{"compound": "Ca₄Hg₃Fe₂O₁₀", "space_group": "R3̄m", "method": "GGA-PBEsol", "magnetization M [μB per atom]": 0.0}
{"compound": "Chevrel-phase LiMo₆Se₈", "space_group": "R3̄", "method": "GGA-PBEsol", "magnetization M [μB per atom]": 0.0}
{"compound": "Au₃NbTe₄", "space_group": "P3̄m1", "method": "r2SCAN+rVV10", "remark": "the magnetic order is undecided", "magnetization M [μB per atom]": 0.0}
{"compound": "Sr₄Ta₂O₉", "space_group": "P3̄m1", "method": "r²SCAN", "magnetization M [μB per atom]": 0.0}
{"compound": "CaCuBi", "space_group": "P63mc", "method": "r2SCAN+rVV10", "magnetization M [μB per atom]": 0.0}
{"compound": "BeVSiO₄", "space_group": "Cmcm", "method": "r2SCAN+U", "magnetization M [μB per atom]": 0.0}
{"compound": "PtCu₃", "space_group": "Pm3̄m", "method": "GGA-PBE", "magnetization M [μB per atom]": 0.0}
{"compound": "LaBe₂H₇", "space_group": "P4₁2₁2", "method": "r²SCAN", "magnetization M [μB per atom]": 0.0}
{"compound": "Cs3TaS4", "space_group": "I-43m", "method": "GGA-PBE", "magnetization M [μB per atom]": 0.0}
{"compound": "ordered CoIn₀.₂Ga₀.₈", "space_group": "P4/mmm", "method": "r²SCAN", "magnetization M [μB per atom]": 0.0}
{"compound": "Ba4BiAsO", "space_group": "I4mm", "method": "r²SCAN", "magnetization M [μB per atom]": 0.0}
{"compound": "SrPdSi", "space_group": "P2₁3", "method": "r²SCAN", "magnetization M [μB per atom]": 0.0}